Calculated properties

Calculations on Ga2As2Se3Te3 (P2/m) (on the lattice of Ga2Sb2Se3Te3) with DFT (LDA) yield a DOS within ~0.2 eV of E<sub>F</sub> of 0.406 states/eV per atom.
Calculations on Co<sub>2</sub>CrCuO<sub>4</sub> (#12) (+2.4% equibiaxial strain in (001)) with DFT-r2SCAN (remark: doubtful: the run may have ended in a false, metastable or unconverged electronic or spin state) yield a DOS within ~0.2 eV of E<sub>F</sub> of 0.667 states/eV per atom, a spin polarization near the Fermi level of -1.32 % and a largest local spin magnetic moment μ<sub>spin</sub> of 3.654 μB.
Calculations on As<sub>2</sub>CrZr<sub>6</sub> (#189) (under an applied pressure of 10 GPa) with MS2 yield a DOS within ~0.2 eV of E<sub>F</sub> of 0.752 states/eV per atom.
With DFT-r2SCAN, we obtain for Li<sub>3</sub>Mg (#139) a DOS within ~0.2 eV of E<sub>F</sub> of 0.418 states/eV per atom and an average Fermi velocity of 9.051 10⁵ m/s.
With DFT-PBEsol, we obtain for Pd<sub>2</sub>PtYb (#123) (ε<sub>biax</sub> = +1.6% in the (001) plane, all other strains zero) a DOS within ~0.2 eV of E<sub>F</sub> of 0.960 states/eV per atom, an average Fermi velocity of 3.363 10⁵ m/s, an E(ε) − E(0) of 7.569 meV per atom and a mean in-plane stress (negative in compression) of 4.686 GPa.
Calculations on Ag<sub>2</sub>Nb (#71) with DFT (LDA) yield a DOS within ~0.2 eV of E<sub>F</sub> of 0.480 states/eV per atom and an average Fermi velocity of 3.980 10⁵ m/s.
With DFT-r2SCAN, we obtain for HfTi2Ga4 (Immm) (at 8 GPa) a DOS within ~0.2 eV of E<sub>F</sub> of 0.406 states/eV per atom.
Calculations on MoPt<sub>3</sub> (#221) with r2SCAN+SOC yield a DOS within ~0.2 eV of E<sub>F</sub> of 0.732 states/eV per atom, a largest local spin magnetic moment μ<sub>spin</sub> of 1.669 μB and a maximum absolute local orbital moment of 0.039 μB.
With vdW-DF3-opt2, we obtain for CaLaPd2As2 (P-3m1) a DOS within ~0.2 eV of E<sub>F</sub> of 0.307 states/eV per atom.
With DFT (LDA), we obtain for PPbZr<sub>2</sub> (#194) a DOS within ~0.2 eV of E<sub>F</sub> of 0.732 states/eV per atom.
With rMS-RPBEl, we obtain for Au<sub>5</sub>CaSi<sub>2</sub> (#71) (uniaxially strained by -1% along [010]) a DOS within ~0.2 eV of E<sub>F</sub> of 0.309 states/eV per atom.
With r2SCAN-L, we obtain for Sr2Cu3O5 (Immm) (-2.25% biaxial strain in the (001) plane) a DOS within ~0.2 eV of E<sub>F</sub> of 0.399 states/eV per atom.
Calculations on PbW<sub>3</sub> (#223) with DFT-PBEsol yield a DOS within ~0.2 eV of E<sub>F</sub> of 0.565 states/eV per atom.
With DFT-PBEsol, we obtain for Co<sub>4</sub>CuPd (#174) a DOS within ~0.2 eV of E<sub>F</sub> of 0.935 states/eV per atom, a spin polarization near the Fermi level of -69.20 %, a largest local spin magnetic moment μ<sub>spin</sub> of 1.725 μB, a spin-orbit-induced magnetic anisotropy energy (positive for an easy axis) of 0.047 meV per atom, a magnetocrystalline anisotropy energy density (positive for an easy axis) of 0.658 MJ/m³ and an orbital magnetic moment of the most magnetic element of 0.074 μB.
With WC, we obtain for AgAlInSc (#47) a DOS within ~0.2 eV of E<sub>F</sub> of 0.536 states/eV per atom and an average Fermi velocity of 6.062 10⁵ m/s.
Calculations on L10 RhV (under uniaxial strain of +2% in the [100] direction, other dimensions fixed) with DFT-PBEsol yield a DOS within ~0.2 eV of E<sub>F</sub> of 1.114 states/eV per atom, an average Fermi velocity of 4.274 10⁵ m/s, an E(ε) − E(0) of 6.916 meV per atom and a uniaxial normal stress (compression negative) of 8.263 GPa.